Q: What does DFT-r2SCAN give for HfZr4CN4 in R3m?
A: The lattice parameter a is 3.254 Å, the lattice parameter c is 39.82 Å, the crystal density is 8.341 g/cm^3, the average distance from each atom to its closest neighbor is 2.276 Å, the min. Zr–1NN distance is 2.278 Å and the longest Zr bond length in the first coordination shell is 2.375 Å.